SnUIn2Te4 in P2/m; r2SCAN+rVV10; Te 5s PDOS at E_F (states/eV/Te atom) 0.010; Te 5p PDOS at E_F (states/eV/Te atom) 0.23